a-Ge21Se64Sn15 was studied in r2SCAN+rVV10 (remark: a learned potential made the glass), where its high-frequency dielectric constant equals 7.91 and its zero-frequency dielectric constant equals 14.4.